Computed values

Crystal; Space group; Theory; Remark; Result
rhombohedral La₃O₃S; R-3; r2SCAN; -; "minimum La–O interatomic distance 2.41 Å; minimum La–S interatomic distance 3.04 Å"
monoclinic RbVP₂S₇; C2; r2SCAN+rVV10; -; isochoric specific heat capacity (298 K) 0.555 kJ/(kg K)
orthorhombic YAlSi; Cmcm; r2SCAN; -; "resistivity ρ_a at room temperature 11 uOhm cm; b-axis resistivity at room temperature 30 uOhm cm; resistivity ρ_c at room temperature 14 uOhm cm"
10H-zinc(II) sulfide; P6₃mc; r2SCAN; signs depend on the cell's orientation; "piezoelectric tensor component e15 -0.08 C m⁻²; piezoelectric tensor component e31 -0.09 C m⁻²; piezoelectric tensor component e33 0.16 C m⁻²"